| Crystal | Symmetry | Theory | Heat of formation [eV atom⁻¹] |
|---|---|---|---|
| Li5UO6 | C2/m | r2SCAN | -2.45 |